First-principles data

1. single gas-phase pair of neutral Ar and Tl atoms, lowest-energy state found, with respect to the isolated atoms: scalar-relativistic MP2 (remark: not checked against measurements; lacks spin-orbit coupling, which matters here) interaction potential at an internuclear distance of 2.8 Å 0.214 eV, interaction potential at an internuclear distance of 3 Å 0.063 eV, interaction potential at an internuclear distance of 3.25 Å -0.015 eV
2. single gas-phase pair of neutral Al and Tl atoms, lowest-energy state found, with respect to the isolated atoms: scalar-relativistic ωB97M-V (remark: not checked against measurements; lacks spin-orbit coupling, which matters here) interaction potential at an internuclear distance of 1.6 Å 10.88 eV, interaction potential at an internuclear distance of 1.8 Å 4.380 eV, interaction potential at an internuclear distance of 2 Å 1.247 eV, interaction potential at an internuclear distance of 2.2 Å -0.214 eV, interaction potential at an internuclear distance of 2.4 Å -0.823 eV
3. an isolated pair of neutral F and Au atoms, lowest electronic state found, relative to the separate atoms: scalar-relativistic ωB97M-V (remark: not checked against measurements) interaction potential at an internuclear distance of 0.25 Å 6848.5 eV, interaction potential at an internuclear distance of 0.3 Å 4399.7 eV, interaction potential at an internuclear distance of 0.35 Å 2945.7 eV, interaction potential at an internuclear distance of 0.4 Å 2052.9 eV, interaction potential at an internuclear distance of 0.45 Å 1472.1 eV, interaction potential at an internuclear distance of 0.5 Å 1072.3 eV
4. single gas-phase pair of neutral Mg and Sb atoms, lowest-energy state found, with respect to the isolated atoms: scalar-relativistic CCSD(T) (remark: not checked against measurements) interaction potential at an internuclear distance of 1.2 Å 46.65 eV, interaction potential at an internuclear distance of 1.3 Å 32.37 eV, interaction potential at an internuclear distance of 1.4 Å 22.96 eV, interaction potential at an internuclear distance of 1.5 Å 16.49 eV, interaction potential at an internuclear distance of 1.6 Å 11.72 eV, interaction potential at an internuclear distance of 1.8 Å 5.662 eV